Simulation summary

Within r2SCAN+rVV10, one NH3 molecule in amorphous SiO2 network (diffusion bottleneck of a single cell, in an Si9O9 ring, centered 2.48 Å from the closest atom of the guest-free glass, closest contact d(H–O) = 2.27 Å) (remark: not checked against measurements; a learned potential made the glass) is found to have an activation energy of permeability (peak of the lowest-barrier path across the glass, gas-phase reference) of -0.05 eV, an ETS − E_min for diffusion (TS: highest point of the easiest path through the glass, min: lowest-energy site) of 0.76 eV and a zero-point vibrational energy correction to the permeation barrier height of 0.07 eV.
Within PBE0-D3(BJ) on r2SCAN+rVV10 geometries, one Ne atom in porous OSG low-k dielectric (SiCOH) with Si:CH3 = 3:2 (represented by Si27C18O45H54) (remark: not checked against measurements; the glass is a bond-switching model; in some cells what the saddle joins is unconfirmed, or a lower path may be missing, or the top is approximate, as no saddle converged) is found to have a median permeation activation energy EP (5 cells, maximum along the most favorable pathway through the glass, measured from the free gas) of -0.04 eV and a diffusion energy barrier ΔE_diff (top of the easiest pathway through the glass, with the lowest-energy site as zero), median value for 5 cells of 0.02 eV.
Within PBE0-D3(BJ) on r2SCAN+rVV10 geometries, one Ar atom in hydrogenated amorphous Si network (H12Si108) in which 10% of the atoms are H (at the bottleneck of one cell, 11-membered Si ring, centered 0.77 Å from the nearest atom of the unperturbed glass, shortest contact Ar–H 2.27 Å) (remark: not checked against measurements; a learned potential made the glass) is found to have an activation energy of permeability (peak of the lowest-barrier path across the glass, gas-phase reference) of 2.80 eV and an ETS − E_min for diffusion (TS: highest point of the easiest path through the glass, min: lowest-energy site) of 2.32 eV.
Within r2SCAN+rVV10, one Ar atom in amorphous Si4O5N2 network (single-cell bottleneck in a ring containing 6 silicon, 1 nitrogen and 5 oxygen atoms, center-to-nearest-atom distance 1.97 Å in the pristine glass, closest approach 2.54 Å between Ar and O) (remark: not checked against measurements; a learned potential made the glass) is found to have an activation energy of permeability (peak of the lowest-barrier path across the glass, gas-phase reference) of 2.15 eV, an ETS − E_min for diffusion (TS: highest point of the easiest path through the glass, min: lowest-energy site) of 2.42 eV and a zero-point vibrational energy correction to the permeation barrier height of 0.03 eV.
One CO2 molecule in Si42C10O64 model of amorphous silicon oxycarbide containing 9 at.% carbon and no hydrogen (passing through one cell's bottleneck, a ring of 10 Si, 1 C and 9 O, centre 2.43 Å from the closest atom of the undisturbed matrix, closest approach of guest C to host O 2.52 Å) was studied in r2SCAN on r2SCAN+rVV10 geometries (remark: not checked against measurements; the glass is a bond-switching model; for the intact gas, which may also react with the glass), where its activation energy of permeability (peak of the lowest-barrier path across the glass, gas-phase reference) equals 0.67 eV and its ETS − E_min for diffusion (TS: highest point of the easiest path through the glass, min: lowest-energy site) equals 0.90 eV.
One HF molecule in Si32P4O74 supercell representing PSG with Si/P = 8 (single-cell bottleneck in a ring containing 7 silicon, 2 phosphorus and 9 oxygen atoms, center-to-nearest-atom distance 2.3 Å in the pristine glass, closest approach 1.70 Å between H and O) was studied in PBE0-D3(BJ) on r2SCAN+rVV10 geometries (remark: not checked against measurements; the glass is a bond-switching model), where its activation energy of permeability (peak of the lowest-barrier path across the glass, gas-phase reference) equals 0.01 eV and its ETS − E_min for diffusion (TS: highest point of the easiest path through the glass, min: lowest-energy site) equals 0.62 eV.
Within PBE0-D3(BJ) on r2SCAN+rVV10 geometries, one CO2 molecule in amorphous SiOCN with 11 at.% H (Si40O40N18C10H14 model) (bottleneck in one amorphous cell, ringed by 10 Si, 3 C and 7 O atoms, centred 1.48 Å from the closest atom of the unperturbed matrix, shortest contact d(O–H) = 2.06 Å) (remark: not checked against measurements; the glass is a bond-switching model; for the intact gas, which may also react with the glass) is found to have an activation energy of permeability (peak of the lowest-barrier path across the glass, gas-phase reference) of 0.68 eV and an ETS − E_min for diffusion (TS: highest point of the easiest path through the glass, min: lowest-energy site) of 1.20 eV.